Calculated properties

ωB97M-V//ωB97X-D3(BJ) run on gas-phase dissociation Ti(SiMe3)Cl3⁻ → Ti(SiMe3)Cl2 + Cl⁻ (remark: not checked against measurements) finished: dissociation energy at 0 K = 3.21 eV